Within harmonic transition-state theory on rev-vdW-DF2, the reaction SiH2Cl2* → SiHCl2* + H* on Si-terminated C54-TiSi2(111) precovered with 3.7 N(CH3)2 per nm² (1.36 nm² cell) (remark: this method missed its lab check on clean surfaces' barriers; the layer rearranges into a higher form than its reference, and a lower one may exist) is found to have a log10(k_rev/s⁻¹) at 300 °C, per site at unit coverages of 6.0 and a log10 of the probability of reaction per impinging gas molecule at 300 °C, provided the layer does not block it of -4.1.

Within HSE06, an Al antisite on the N site in AlN (ground-state configuration in each charge state) (remark: it may have changed its form; not checked against measurements) is found to have a thermodynamic transition level ε(0/-1) relative to the valence band maximum under +2% biaxial strain in the (001) plane of 3.843 eV.

Bis(ethylcyclopentadienyl)ruthenium adsorbed on a full inhibitor layer of acetylacetone (enol) (bound by Hacac + OH* → C5H7O2* + H2O; 2.8 per nm²) on wurtzite CoO(0001) with 5.7 bridging OH per nm² (a model of cobalt's native oxide) (1.40 nm² cell) was studied in HSE06-D3(BJ)//r2SCAN+rVV10 (remark: not checked against measurements), where its molecular adsorption energy, E(surface + molecule) − E(surface) − E(molecule) equals -0.75 eV.

[In(CH3N5)(OH)(H2O)4]²⁺(aq) ⇌ [In(CH3N5)(OH)2(H2O)3]⁺(aq) + H⁺(aq) (ligand, in any protonation state: 5-aminotetrazolate) was studied in ωB97M-V/SMD//B3LYP-D4 with 12 explicit outer waters (remark: this method missed its lab check; the method's mean absolute error on like measurements is 1.6 log units), where its −log₁₀ Ka (T = 25 °C) equals 6.7 and its standard reaction free energy ΔG° at 25 °C equals 38.2 kJ mol⁻¹.

Within r²SCAN, W at the Ru/TiN coincidence phase boundary, (0001) plane of Ru against the N-terminated (111) plane of TiN (one solute atom per 1.01 nm², with TiN strained 0.3% and 0.3% to fit a 16:13 surface-cell match at 13.9° rotation) (remark: not checked against measurements; an idealized interface, with no sites tried inside the TiN) is found to have an impurity segregation energy from substitutional solution in bulk ruthenium, energetically most favourable site (negative if bound) of -0.87 eV.

Within r2SCAN+rVV10, HexSH adsorbed on hydroxylated monoclinic ZrO2(-111), with 4.5 bridging OH per nm² (molecularly adsorbed at 0.75 per nm²) (remark: at best metastable, as a reacted form is lower in r2SCAN+rVV10) is found to have a Bader charge on the adsorbate (net, positive for electron loss) of 0.03 e and a vacuum energy level shift on adsorption of -0.31 eV.

An Al–vacancy defect pair (Al_Si–V_N) in sinoite (Si2N2O) (charge -1, spin 1/2, about C1 symmetry, nucleus: Al with 1 O at 1.73 Å and 2 N at 1.85 to 1.86 Å, part of the defect, 2.69 Å from the atom with the most spin) was studied in HSE06 (remark: the isotropic part lacks core polarization), where its ²⁷Al principal hyperfine constant Aii (smallest in magnitude) equals -29.0 MHz, its intermediate-magnitude principal value of the ²⁷Al hyperfine tensor equals -44.7 MHz and its largest-magnitude principal value of the ²⁷Al hyperfine tensor equals -45.0 MHz.

the gas-phase reaction LaCl3(PMe3) → LaCl3 + PMe3 was studied in PBE0-D3(BJ) (remark: not checked against measurements), where its bond dissociation enthalpy, ΔH_298 equals 123.0 kJ mol⁻¹ and its ΔS_rxn at 298 K and 1 bar equals 162 J/(mol K).

The band of the N-C stretch of CH3 bonded to N (mixed with the skeletal bend at Hf bonded to three N and O; N-C stretch of CH2 bonded to C and N; the higher in wavenumber of 2 such; 3 modes per cell) at the reacting site after the step O-H* + Hf(NEtMe)4 → O-Hf(NEtMe)3* + HNEtMe on Ge(100)-2×1 saturated with one OH and one H per dimer (OH groups aligned on one side of the row) (lateral cell size 1.3 nm²) was studied in PBEsol (remark: not checked against measurements; the product may have lower forms; rough, from few k-points), where its IR intensity per cell summed over both in-plane directions equals 140 km/mol.

wurtzite Al0.75Sc0.25N alloyed with Be at 2.08% of the metal sites and O at 2.08% of the non-metal sites (zero stress, one Al35Sc12BeN47O special quasirandom structure (SQS), single-domain) was studied in r²SCAN (remark: not checked against measurements), where its elastic stiffness constant C11 equals 324 GPa, its elastic stiffness constant C12 equals 143 GPa, its elastic stiffness constant C13 equals 125 GPa, its elastic stiffness constant C33 equals 246 GPa and its elastic stiffness constant C44 equals 106 GPa.

Within optB88-vdW//rev-vdW-DF2, Rh(acac)(cod) adsorbed on Rh(111) (acac: acetylacetonate, cod: 1,5-cyclooctadiene) (remark: the same calculation in rev-vdW-DF2 missed its lab check on binding energies) is found to have a harmonic free energy of adsorption at 10 Pa and 200 °C of -1.21 eV, a harmonic free energy of adsorption at 10 Pa and 300 °C of -0.88 eV and a harmonic free energy of adsorption at 10 Pa and 400 °C of -0.55 eV.

Within PBEsol on r2SCAN+rVV10 geometries, a ferroelectric Pca2_1 Hf0.5Zr0.5O2(001) film sandwiched between W(110) electrodes under short-circuit conditions (bcc W strained to fit an ordered-alloy film of 8 cation layers, sharp interfaces, single domain, P defined relative to cubic fluorite, top-electrode interface with 100% Y substitution in the outermost cation layer and 1/2 O removed per substituent, poled toward the top electrode) (remark: the same calculation in HSE06 missed its lab check) is found to have an electron barrier height for polarization directed away from the interface of 1.19 eV, a Φn (P pointing toward the interface) of 0.85 eV, a hole SBH at the interface on the tail side of the polarization vector of 2.83 eV and a p-type Schottky barrier with polarisation pointing towards the interface of 3.17 eV.

Within B2GP-PLYP-D3(BJ)//ωB97X-D3(BJ), gaseous Zr(NMe2)3 (name: tris(dimethylamido)zirconium) (remark: not checked against measurements) is found to have an IP_vert of 5.17 eV and an ionization energy (adiabatic) of 5.07 eV.

Within scalar-relativistic r2SCAN, a single gas-phase pair of neutral S and Tc atoms (ΔE = E_pair − ΣE_atom, lowest electronic state identified) (remark: not checked against measurements; r2SCAN's free Tc atom has a configuration that isn't the lowest in CCSD(T)) is found to have an interaction energy ΔE_int at 1.5 Å of 6.397 eV, an interaction energy ΔE_int at 1.6 Å of 2.112 eV, an interaction energy ΔE_int at 1.8 Å of -2.888 eV and an interaction energy ΔE_int at 2 Å of -4.568 eV.

A substitutional Co impurity at the Ti site in tetragonal BaTiO3 (Δμi = 0 for all elements, relative to the elemental phases) was studied in rev-vdW-DF2 with HSE06 band edges (remark: the perfect host is probably unstable at 0 K; not checked against measurements), where its formation energy (EF = Eg/2) equals 7.68 eV and its q minimizing the formation energy E_f(q) at EF = Eg/2 above the VBM equals -1 e.

Within r2SCAN with HSE06 band edges, Mo in an interstitial position in HfSiO4 (I41/amd) (best-case growth conditions for incorporation, μ_Mo = 0 eV with the elemental standard state as zero) (remark: a lower state may be missing; not checked against measurements) is found to have a defect formation energy at the valence band maximum (q = +2) of -1.25 eV, a defect formation energy at the valence band maximum (q = +1) of 2.86 eV, a defect formation energy at the valence band maximum (q = 0) of 7.78 eV, a defect formation energy at the valence band maximum (q = -1) of 13.48 eV, a defect formation energy at the valence band maximum (q = -2) of 18.94 eV and a defect formation energy at the valence band maximum (q = -3) of 25.52 eV.

One impact of a neutral 5 eV Ar atom on graphite(0001) surface (angle to normal: 45°, impact parameters: 1.26 Å and 0.43 Å (two top-layer C atoms), slab temperature: 0 K) was studied in r2SCAN molecular dynamics (remark: one trajectory, not a mean), where its largest depth attained by Ar along the inward normal from the uppermost host atom (negative above it) equals -2.01 angstrom and its minimum projectile–C separation during the impact equals 2.31 angstrom.

Within r2SCAN with HSE06 band edges, a substitutional P impurity at the Sc site in ScAl7N8 (Cm) (alloy with ordered site occupancies, growth conditions best suited to forming the defect, μ_P − μ_P(elemental) = -0.12 eV, μ_Sc − μ_Sc(elemental) = -3.27 eV) (remark: the host itself is unstable; the chemical potentials are unsure; not checked against measurements) is found to have a defect formation energy at the valence band maximum (q = +2) of -6.18 eV, a defect formation energy at the valence band maximum (q = 0) of 2.42 eV and a formation energy (EF = Eg/2) of -0.84 eV.

Cl⁻ production by DEA to gas-phase MoClBr with MoBr as the neutral fragment was studied in r2SCAN-D4//ωB97X-D3(BJ) (remark: not checked against measurements), where its 0 K thermochemical limit for the reaction equals 0.37 eV.

Within r2SCAN+rVV10//rev-vdW-DF2, Al(N(CH3)2)Br2 adsorbed on Al/Sc-terminated Al3Sc(111) (remark: the same calculation in rev-vdW-DF2 missed its lab check on binding energies) is found to have a harmonic free energy of adsorption at 10 Pa and 200 °C of -0.71 eV, a harmonic free energy of adsorption at 10 Pa and 300 °C of -0.42 eV and a harmonic free energy of adsorption at 10 Pa and 400 °C of -0.13 eV.

Within r2SCAN+rVV10, the reaction thiophene → C4H4S* (with its ring open) on clean (0001) surface of ruthenium (lateral cell area: 1.01 nm²) is found to have a QTAIM charge of the reacting Ru atom at the transition state of 0.11 e, a QTAIM charge of the reacting S atom at the transition state of -0.02 e and a QTAIM charge of the reacting C atom at the transition state of -0.24 e.

Within scalar-relativistic LDA, a single gas-phase pair of neutral Zn and Kr atoms (collision: head-on, energy: CM frame, electronic state: lowest found) (remark: not checked against measurements) is found to have a minimum internuclear distance at a collision energy of 1 eV of 2.286 angstrom, a minimum internuclear distance at a collision energy of 3 eV of 1.955 angstrom, a minimum internuclear distance at a collision energy of 10 eV of 1.613 angstrom, a minimum internuclear distance at a collision energy of 30 eV of 1.328 angstrom, a minimum internuclear distance at a collision energy of 100 eV of 1.037 angstrom and a minimum internuclear distance at a collision energy of 300 eV of 0.809 angstrom.

Within ωB97X-D3(BJ), gaseous GaH3(thf)⁻ (doublet, in loosely held pieces, anion of: trihydrido(tetrahydrofuran)gallium) (remark: the ion is at best metastable) is found to have a Hirshfeld charge on Ga of -0.24 e and a Hirshfeld spin population on the Ga atom of 0.82.

Within HSE06 on r2SCAN geometries, an O atom (neighbours Ga at 1.89 Å (which has 5 O), Ga at 1.98 Å (5 O), In at 2.16 Å (5 O); 2.41 Å from the defect) at interstitial H (charge 0; as H on metal; nearest metals Ga at 1.7 Å, Ga at 2.7 Å, In at 2.9 Å, Ga at 3.0 Å and Ga at 3.1 Å) in amorphous phase of In-Ga-Zn-O with 1:2:1 cation stoichiometry (remark: a learned potential made the glass; this form is never the stable one in HSE06) is found to have a ¹⁷O isotropic hyperfine coupling constant of -18.8 MHz, an oxygen-17 principal hyperfine parameter A of smallest magnitude of -6.2 MHz, an intermediate-magnitude ¹⁷O A-tensor principal component of -6.4 MHz and a largest-magnitude principal value of the ¹⁷O hyperfine tensor of -43.7 MHz.

Within ωB97M-V//r2SCAN+rVV10, the reaction O-H* + MoF6 → O-MoF5* + HF (first ligand exchange) on hydroxylated α-Al2O3(0001), with 15.3 bridging OH per nm² (1.37 nm² cell) (remark: r2SCAN+rVV10 missed its lab check on barriers) is found to have an activation barrier relative to an intermediate of 0.27 eV, a ΔETS with reactants at infinite separation as reference of -0.48 eV, a ΔE‡_rev (referenced to an intermediate) of 0.88 eV and an overall energy barrier including desorption (largest rise from any state to a later one) of 0.61 eV.

Within rev-vdW-DF2, P substituting for one Si atom at a depth of 1.6 Å in Ni/Si-terminated NiSi(010) (lattice constants ordered b < a < c) is found to have a h_P above the clean-surface top atomic plane of -1.63 angstrom, an off-center displacement of P of 0.04 angstrom, a d_min(P–Ni) of 2.18 angstrom, a d_min(P–Si) of 2.63 angstrom, a P Bader charge of -0.20 e and a largest shift in a host atom's position of 0.09 angstrom.

Within RPBE + defect scattering theory, a substitutional Ta impurity at the Si site in CoSi (P213) (remark: not checked against measurements; only the initial slope, as a whole at.% may add far less; may not be converged with the cell's size) is found to have a residual resistivity per atomic percent in the dilute limit of 70.3 μΩ cm per at.%.

Within PBE0-D3(BJ)//ωB97X-D3(BJ), dissociative electron ionisation of an isolated GaHBr molecule giving neutral GaBr, H⁺ and 2 outgoing electrons (remark: not checked against measurements) is found to have a 0 K thermochemical limit for the reaction of 14.63 eV.

Within r2SCAN ΔSCF, an O atom (neighbours Zn at 1.93 Å (which has 4 O), Zn at 1.94 Å (4 O), Zn at 1.97 Å (4 O), Zn at 1.97 Å (4 O); 2.82 Å from the defect) at an O vacancy (charge 0; the missing O was bonded to 1 In and 3 Zn; nearest metals Zn at 1.7 Å, In at 1.9 Å, Zn at 2.1 Å, Zn at 2.4 Å and Zn at 3.2 Å) in amorphous ternary oxide containing indium and zinc in a mole ratio of 1 to 3 (remark: not checked against measurements; a learned potential made the glass; it may ionize in a larger cell) is found to have an O 1s BE shift vs. mean O BE of the defect-free film of 0.12 eV.

the gas-phase protolysis Si(CH3)3(N(CH3)2) + HCOOH → Si(CH3)2(N(CH3)2)(OCHO) + CH4 was studied in transition-state theory with Eckart tunneling on PW6B95-D3(BJ)//ωB97X-D3(BJ) (remark: the same calculation in ωB97M-V missed its lab check on rates), where its log10 of the bimolecular rate constant in cm³/(molecule·s) at 100 °C (high-pressure limit) equals -36.5, its log10 of the bimolecular rate constant in cm³/(molecule·s) at 200 °C (high-pressure limit) equals -32.2, its log10 of the bimolecular rate constant in cm³/(molecule·s) at 300 °C (high-pressure limit) equals -29.3 and its log10 of the bimolecular rate constant in cm³/(molecule·s) at 400 °C (high-pressure limit) equals -27.2.

Within LAK, Au2Al (Pnma) (r2SCAN-relaxed structure, b < a < c) is found to have an average carrier speed at the Fermi level of 11.2 ×10⁵ m/s.

Within r²SCAN, zinc blende AlN co-doped with 8.33% Mg and 8.33% Hf on the cation sites (no applied stress, one SQS realization with cell contents Al40Mg4Hf4N48) (remark: not checked against measurements) is found to have a lattice constant a of 4.445 angstrom.